Computed values

Compound; Case; Theory; Remark; Result
bare TiN(100); "reaction ZrCl4 → ZrCl3* + Cl* at a full inhibitor layer of butanethiol (bound by BuSH → C4H9S* + ½ H2; 5.6 per nm²), 1.78 nm² cell, gas at 10 Pa"; transition-state theory on r²SCAN+rVV10; "not checked against measurements; from a constrained structure, not a true saddle; other bonds change too; the inhibitors move aside, over an unknown barrier; the reference layer relaxed to a lower form; the top may be a constrained point on the way into the layer; with estimated vibrations"; "log10 of the first-order pre-exponential factor for reaction of the adsorbed species in s⁻¹ at 250 °C 12.5; decadic logarithm of the rate coefficient in s⁻¹ for reaction out of the adsorbed state at 250 °C -15.7"
non-crystalline InGaZnO₄; "In atom (neighbours O at 2.03, 2.16, 2.22 and 2.32 Å; H at 1.89 and 2.45 Å; nearest metal In at 3.13 Å; 1.89 Å from the defect) at an O vacancy holding two H (charge 0; as two H on metals; the missing O was bonded to 2 In and 1 Zn; nearest metals In at 2.0 Å, In at 2.4 Å, Zn at 3.2 Å, Ga at 3.3 Å and Ga at 3.6 Å)"; r²SCAN; "such values missed their lab check, which had only other elements; a learned potential made the glass"; "QCC C_Q for In-115 -340 MHz; quadrupole asymmetry parameter η 0.39"
otherwise hydrogen-covered GaN (0001) face with a single Mg atom incorporated at the closest equivalent outermost-layer site not directly bonded to the reaction center; "reaction NH3(g) + CH3* → NH2* + CH4(g) (exchange with a surface group; the molecule's H atom bonds to the surface group's C atom, and the rest of the molecule stays on the surface) at a surface Ga atom, θ_H = 0.75 ML, neighbouring Ga site occupied by H, cell area 1.05 nm²"; rev-vdW-DF2//r²SCAN+rVV10; "not checked against measurements; other bonds change too; the surface rearranged as it relaxed"; "adsorption energy before reaction (negative if bound) -0.44 eV; E(separated products) − E(separated reactants) -0.57 eV; reaction energy from separated reactants to adsorbed products, before desorption -0.64 eV; desorption energy of the gaseous product 0.07 eV"
clean Mo(110); reaction InCp → In* + C5H5* (InCp = (cyclopentadienyl)indium), simulation cell cross-section 1.12 nm²; r²SCAN+rVV10; "this method missed its lab check on barriers; a higher saddle may lie on the way"; TS energy relative to separated reactants -2.59 eV
zinc-blende GeSi; potassium interstitial; HSE06 + a hydrogenic model with r²SCAN's band mass; "a lower state may be missing; this method missed its lab check"; "(0/+) charge transition level above the VBM 1.07 eV; (0/+) charge transition level below the CBM 0.02 eV"
an extra F atom in amorphous TaN; in one cell, at the most stable site, with nearby atoms Ta 2.16, Ta 2.16, N 2.50 Å away, without zero-point energy; r²SCAN; "not checked against measurements; a learned potential made the glass"; E_sol (most stable site, per atom, vs. F₂ gas) -4.34 eV
an isolated pair of neutral Se and Ru atoms; lowest electronic state found, head-on collision, by centre-of-mass energy; scalar-relativistic Hartree-Fock; not checked against measurements; "internuclear separation at closest approach for E = 1000 eV 0.633 Å; internuclear separation at closest approach for E = 3000 eV 0.4577 Å"
decomposition of adsorbed cyclo[C(CH)CCHCHCH] to adsorbed cyclo[C(CH)CCCHCH] and adsorbed H on Si-terminated IrSi(011) (cell axes b < a < c); -; rev-vdW-DF2; not checked against measurements; Δ_rE for separately adsorbed species 0.14 eV